crystal	space group	system	method	remark	result
CrSnF7	#20	-	r²SCAN+U+rVV10	-	atomic volume 11.7 Å³ per atom
Ir2OsO6	#58	-	r²SCAN	-	E_form -1.00 eV atom⁻¹
Ti3BO	Pnma	(001) surface	PBEsol	-	workfunction 3.02 eV
Cu3GeSi2O9	#2	-	r²SCAN+U	-	highest magnetic moment on any atom 0.71 Bohr magnetons; magnetic polarization J 0.00 T; energy gain of the FM state over the most stable alternative spin configuration -19 meV per magnetic atom
AlAsO4	#65	-	diffusion Monte Carlo on cohesion (with LDA's fixed nodes)	-	diffusion Monte Carlo cohesive energy 5.16 eV atom⁻¹
U2ReIr3	#194	-	r²SCAN	-	highest magnetic moment on any atom 1.95 Bohr magnetons; magnetic polarization J 0.43 T; modulus of the electron spin polarization P(E_F) 16 %; energy gain of the FM state over the most stable alternative spin configuration 5 meV per magnetic atom
TeF6	Pnma	-	r²SCAN+rVV10	-	magnetic moment 0.00 μB per atom
SrSc2IrO6	#146	-	r²SCAN	the magnetic order is undecided	magnetic moment 0.10 μB per atom